Computed values

## TiAl9Cu5S20 (10-17) (R-3m, No. 166)
r2SCAN meta-GGA results
surface energy per unit area: 0.59 J/m²